Cu2MgIn2S5 (Cm)
functional: r2SCAN
mass per unit volume: 4.18 g/cm3
formation energy ΔE_cp relative to the most competing phases: 23 meV/atom
energy of cohesion: 3.73 eV atom⁻¹

rhombohedral Ag₃BiTe₃ (R3̄, no. 148)
functional: r²SCAN+rVV10
mass per unit volume: 7.80 g/cm3
formation energy ΔE_cp relative to the most competing phases: 35 meV/atom
energy of cohesion: 2.91 eV atom⁻¹

monoclinic N₆Ta₃Y (P2₁/m, no. 11)
functional: r2SCAN
mass per unit volume: 10.43 g/cm3
formation energy ΔE_cp relative to the most competing phases: 59 meV/atom
energy of cohesion: 7.02 eV atom⁻¹

monoclinic SnTe₄Zr (P2/m, no. 10)
functional: r2SCAN
mass per unit volume: 5.85 g/cm3
formation energy ΔE_cp relative to the most competing phases: 80 meV/atom
energy of cohesion: 3.56 eV atom⁻¹
DOS(E_F): 0.35 per eV per atom

monoclinic CdHg₂Se₃ (Cc, no. 9)
functional: r²SCAN+rVV10
mass per unit volume: 7.21 g/cm3
formation energy ΔE_cp relative to the most competing phases: 20 meV/atom
energy of cohesion: 2.21 eV atom⁻¹

rhombohedral InScTe₂ (R3̄m, no. 166)
functional: r²SCANh
mass per unit volume: 5.57 g/cm3
formation energy ΔE_cp relative to the most competing phases: 31 meV/atom

triclinic Ca₃F₄₀NiTi₈ (P1, no. 1)
functional: PBEsol
mass per unit volume: 2.74 g/cm3
formation energy ΔE_cp relative to the most competing phases: 32 meV/atom

tetragonal GeNiO₄Zn (P4₁22, no. 91)
functional: r²SCAN+U
mass per unit volume: 6.06 g/cm3
formation energy ΔE_cp relative to the most competing phases: -27 meV/atom

monoclinic Ag₂Se₃Sn (Cc, no. 9)
functional: r²SCAN+rVV10
mass per unit volume: 5.93 g/cm3
formation energy ΔE_cp relative to the most competing phases: 28 meV/atom
energy of cohesion: 3.24 eV atom⁻¹
lab value: Ag2Se3Sn (cubic): density = 7.05 g/cm³ (synthesized at 6.5 GPa and 1000 C, X-ray density)

tetragonal NTaZr (P4/nmm, no. 129)
functional: r2SCAN
mass per unit volume: 10.96 g/cm3
formation energy ΔE_cp relative to the most competing phases: 34 meV/atom
energy of cohesion: 7.39 eV atom⁻¹
DOS(E_F): 0.44 per eV per atom

orthorhombic MgNa₂Te₂ (Ibam, no. 72)
functional: r2SCAN
mass per unit volume: 3.46 g/cm3
formation energy ΔE_cp relative to the most competing phases: 17 meV/atom
energy of cohesion: 2.77 eV atom⁻¹

α-gallium germanium telluride
functional: r2SCAN
mass per unit volume: 5.20 g/cm3
formation energy ΔE_cp relative to the most competing phases: -4 meV/atom
energy of cohesion: 3.29 eV atom⁻¹
lab value: density = 5.3 g/cm³ (rhombohedral, directly measured, below X-ray density)

beta-zinc pyrovanadate
functional: r2SCAN
mass per unit volume: 4.30 g/cm3
formation energy ΔE_cp relative to the most competing phases: 23 meV/atom
energy of cohesion: 5.15 eV atom⁻¹

cubic O₈Ti₃Zn₂ (P4₃32, no. 212)
functional: r2SCAN
mass per unit volume: 4.55 g/cm3
formation energy ΔE_cp relative to the most competing phases: -12 meV/atom
energy of cohesion: 5.88 eV atom⁻¹
lab value: density = 4.52 g/cm³ (ordered spinel, X-ray density)

tetragonal Ba₃CaZn₂ (P4mm, no. 99)
functional: PBEsol
mass per unit volume: 4.35 g/cm3
formation energy ΔE_cp relative to the most competing phases: 31 meV/atom
DOS(E_F): 1.10 per eV per atom

MgPd2Sn2 (Pmmn)
functional: r2SCAN
mass per unit volume: 8.01 g/cm3
formation energy ΔE_cp relative to the most competing phases: -5 meV/atom
energy of cohesion: 3.84 eV atom⁻¹
DOS(E_F): 0.29 per eV per atom